DFT results

S2I2O11 [P21/c] by r²SCAN+rVV10 => density 4.02 g/cm^3, formation energy with respect to competing phases -31 meV atom⁻¹, cohesive energy 3.50 eV atom⁻¹
orthorhombic K$_{2}$CuTaS$_{4}$ [Fddd, No. 70] by DFT-r2SCAN => density 3.53 g/cm^3, formation energy with respect to competing phases -4 meV atom⁻¹, cohesive energy 4.42 eV atom⁻¹